Calculated properties

When Cd3MgS2Te2 (space group Pmm2) is calculated with HSE06, the theoretical VBM–CBM gap is 1.7 eV. When IrIn2BiO8 (space group Cmmm) is calculated with LDA, the magnetization M is 0.1 Bohr magnetons per atom. When Ti2Si (space group Cmcm) is calculated with r2SCAN, the formation enthalpy is -0.6 eV per atom. When NiIr2Cu3 (space group Pmmm) is calculated with LDA, the formation enthalpy is 0.1 eV per atom. When CaRu2BGe2 (space group P4/mmm) is calculated with PBEsol, the incompressibility is 148 GPa. When Co6PtNi (space group C2/m) is calculated with PBEsol, the theoretical VBM–CBM gap is 0.0 eV. When WNi2 (space group C2/m) is calculated with vdW-DF-C09 (remark: doubtful: it includes the strain energy of another functional's geometry), the formation enthalpy is 0.0 eV per atom. When LiGeBiSe3 (space group P3m1) is calculated with HSE06, the theoretical VBM–CBM gap is 1.4 eV. We ran SevenNet-l3i5 (machine-learned potential) on Gd4PtHg2Ga (space group Pmmm) and found that its lowest Γ-point phonon frequency excluding acoustic modes (imaginary reported as negative) is 12.69 cm^-1. When NiO2 (space group I41/amd) is calculated with r2SCAN+rVV10, the N(E) within ~0.2 eV of EF is 0.572 states/eV per atom and the relative energy E_rel (reference: P-3m1 structure) is 233.2 meV/atom. When FeNiSe4 (space group P21/c) is calculated with HSE06 (remark: doubtful), the formation enthalpy is -0.4 eV per atom. When AgCu2Sn4 (space group C2/m) is calculated with BEEF-vdW, the theoretical VBM–CBM gap is 0.0 eV. When CaBeP2Te3Se3 (space group P1) is calculated with HSE06+D3, the ρ_calc is 4.173 g cm⁻³, the average distance from each atom to its closest neighbor is 2.369 angstrom, the lattice parameter a is 6.185 angstrom, the unit-cell parameter b is 7.362 angstrom, the c is 7.388 angstrom and the average nearest-neighbor distance at the 6-coordinate Be site is 2.642 angstrom. We ran EAM (force field) on TiTaNiCu2 (space group P4/nmm) (-2.4% biaxial strain parallel to (110)) (remark: doubtful: it relaxed to a cell whose proportions differ from the given one's by over 8%) and found that its total energy per atom referenced to zero strain is 13.15 meV/atom and its average of the two in-plane principal stresses (tension taken as positive) is -6.573 GPa. When TiPtIn (space group P63/mmc) is calculated with MS-B86bl, the N(E) within ~0.2 eV of EF is 0.632 states/eV per atom. When Ta2Ni5Pd5 (space group Pmmm) (ε = -3% along [010], all other strain components zero) is calculated with r2SCAN, the N(E) within ~0.4 eV of EF is 0.720 states/eV per atom, the total energy per atom referenced to zero strain is 12.26 meV/atom and the applied uniaxial stress (σ > 0 for tension) is -9.805 GPa. When HfNbCGe (space group P-3m1) is calculated with r2SCAN, the atomic volume is 15 Å3/atom. When YMnFeSi2 (space group F222) (ordered F222 structure) is calculated with optPBE-vdW (remark: doubtful: it includes the strain energy of another functional's geometry), the energy per atom referenced to the I-4m2 atomic arrangement is 13.61 meV/atom. We ran HSE06 on InCu2Sb (space group P21/m) and found that its theoretical VBM–CBM gap is 0.0 eV. We ran PBEsol on Fr9Bi2Sb (space group Immm) and found that its atomic volume is 51 Å3/atom. When Sr2AuCuP2 (space group P-6m2) is calculated with HISS (remark: doubtful), the theoretical minimum direct band gap is 0.664 eV. When Sc10Sb3As5Te2 (space group Amm2) is calculated with r2SCAN, the N(E) within ~0.4 eV of EF is 0.261 states/eV per atom. When Ti5In11 (space group P4mm) is calculated with mBEEF, the N(E) within ~0.4 eV of EF is 0.502 states/eV per atom. We ran HSE06 on Li4RhAg3 (space group R-3m) and found that its atomic volume is 15 Å3/atom. When ordered Cd0.2Zn0.8S0.4Se0.6 (space group R3m) (-1.2% biaxial strain parallel to (0001)) is calculated with PBEsol, the hole effective mass (harmonic mean over directions) is 0.261 mₑ, the total energy per atom referenced to zero strain is 2.750 meV/atom and the average of the two in-plane principal stresses (tension taken as positive) is -1.553 GPa. When Ba2TlVO6 (space group R-3) (in the Ba2TlNbO6 lattice) is calculated with PBEsol, the incompressibility is 96 GPa. When CsNa2P (space group R3m) is calculated with HSE06, the atomic volume is 35 Å3/atom. When Mn6O (space group P-31m) (-2.25% strain applied along the [11-20] axis) is calculated with LDA, the N(E) within ~0.2 eV of EF is 1.157 states/eV per atom. When InSbTe2 (space group C2/m) is calculated with LDA, the formation enthalpy is -0.1 eV per atom. When V2CrFe (space group Fm-3m) is calculated with PBEsol, the atomic volume is 12 Å3/atom. We ran HSE06 on Zr2V4TaMoGe4 (space group I4mm) (in the Zr2Ti4TaMoGe4 lattice) and found that its theoretical VBM–CBM gap is 0.0 eV. We ran TM on Ge3Si4C3 (space group R3m) (at p = 1.5 GPa) and found that its N(E) within ~0.2 eV of EF is 0.156 states/eV per atom.